Computed values

crystal & symmetry & case & theory & remark & result \\
\hline
monoclinic Rh₂Ni₃O₆ & C2/m & - & r2SCAN+U & - & magnetization M 0.00 μB per atom \\
CdBe4Te5 & Imm2 & - & r2SCAN+rVV10 & - & magnetization M 0.00 μB per atom \\
monoclinic GdY₂Sc₂ZrO₁₂ & Cm & - & r²SCAN & - & ρ 5.46 g/cm^3; formation energy ΔE_cp relative to the most competing phases 134 meV atom⁻¹; cohesive energy of the solid 6.50 eV atom⁻¹ \\
monoclinic HfNb₄C₃NH & Cm & (010) slab & r²SCAN & on (010), N next to Hf, H to C and Hf & dissociative adsorption barrier of gas-phase NH₃ (r2SCAN) 0.22 eV; r²SCAN barrier height ΔE‡ for dissociating adsorbed NH₃ 1.19 eV; E_TS for NH₃ dissociation in r2SCAN 0.22 eV \\
tetragonal Al₂MgTe₄ & I4̄2m & (103) slab & r2SCAN+rVV10 & - & surface energy 0.51 J/m2 \\
hexagonal Hf₈Tl₃Pb₃B₄Bi₂ & P6̄m2 & - & r2SCAN+rVV10 & - & heat of formation -0.46 eV atom⁻¹ \\
monoclinic MoTl₇P₈O₁₆F₁₆ & C2/m & - & HSE & - & computed energy band gap 0.00 eV \\
hexagonal ZnAgAsO₄ & P6₃ & (101̄0) slab & r²SCAN & - & surface energy 0.67 J/m2 \\
rhombohedral Cd₂MgAs₆O₁₈ & R3̄m & - & r2SCAN+rVV10 & - & volume 10.6 Å³/atom \\
Ba5Bi3 & P63/mcm & (0001) surface & r2SCAN+rVV10 & - & WF 1.81 eV \\
orthorhombic PdNi₂Ta & Pmmn & - & r²SCAN & - & heat of formation -0.36 eV atom⁻¹ \\
GaSbO4 & P21212 & - & r2SCAN+rVV10 & - & splitting between the lowest and next conduction bands at the conduction band minimum 4.25 eV; smallest energy separation to the next band among states near the valence band maximum 0.00 eV; hole effective mass in the lightest direction 4.36 m0; largest principal effective mass of holes 10.97 m0; depth of the highest opposite-spin valence state below the valence band maximum 0.00 eV; energy separation between the highest and second-highest valence bands at the VBM k-point 0.09 eV \\
orthorhombic PdCO₃ & Pnma & - & r2SCAN+rVV10 & - & ρ 4.70 g/cm^3; formation energy ΔE_cp relative to the most competing phases 120 meV atom⁻¹; cohesive energy of the solid 5.10 eV atom⁻¹ \\
TiTa2ON4 & Cmcm & - & HSE & - & volume 12.4 Å³/atom \\
triclinic TaTlF₈ & P1̄ & - & r²SCAN & - & heat of formation -2.86 eV atom⁻¹ \\
cubic Ru₄Ti₃Si & Im3̄m & - & r²SCAN & - & magnetization M 0.00 μB per atom \\
Li2CaBr4 & I4/mmm & - & r2SCAN+rVV10 & - & ρ 3.48 g/cm^3; cohesive energy of the solid 3.56 eV atom⁻¹ \\
orthorhombic WBe₃N₄ & Pmn2₁ & vanadium substitutional on beryllium & r2SCAN, against HSE06's band edges & - & donor ionization energy 0.98 eV; energy of the defect's acceptor level (E_VBM = 0) 3.59 eV; V defect level depth (deepest level) 1.96 eV \\
tetragonal MoCu₂O₄ & P4/nbm & - & r2SCAN+U & - & K_0 62 GPa \\
Cu2ZnSiSe2S2 & C2 & - & HSE & - & volume 19.8 Å³/atom \\
C40 NbSi2 & P6422 & (11-21) surface, slab: large & the study of adsorption in BEEF-vdW (on RPBE's structures) & - & Bayesian error estimate σ for the adsorption energy of hydrogen (BEEF-vdW) 0.09 eV \\
rhombohedral In₇YO₁₂ & R3̄ & - & HSE & - & computed band-gap energy (incl. SOC) 2.97 eV \\
rhombohedral InZnAsTe & R3m & - & HSE & - & computed energy band gap 1.02 eV \\
triclinic In₃Bi₂OF₁₃ & P1̄ & - & r2SCAN+rVV10 & - & shear modulus 33 GPa; Young's modulus 85 GPa \\
wurtzite BeTe & P63mc & (10-10) surface & HSE06, as a correction to r2SCAN+rVV10 & - & HSE06 ionization potential 5.54 eV; E_vac − E_CBM (HSE06, most stable face) 2.65 eV \\
rhombohedral Ce₆SrO₁₂ & R3̄ & - & r²SCAN & - & magnetization M 0.11 μB per atom \\
tetragonal SnAl₂ZnSb₄ & I4̄ & - & r2SCAN+rVV10 & - & K_0 54 GPa \\
orthorhombic TaTi₃O₃N & Pmm2 & - & r²SCAN & - & shear modulus 156 GPa; Young's modulus 386 GPa \\
monoclinic Ni₂TaSe₃ & P2₁/m & - & r2SCAN+rVV10 & - & volume 19.2 Å³/atom \\
monoclinic W₇Ba₁₆PoO₄₀ & Cm & - & HSE & - & ρ 7.25 g/cm^3 \\
monoclinic HfThPb₂S₆ & P2₁/c & (001) slab & r²SCAN & - & surface energy 0.45 J/m2 \\
monoclinic Pb₈Li₆NaCl₂₄ & C2 & (201̄) slab & r²SCAN & may be polar & surface energy 0.14 J/m2 \\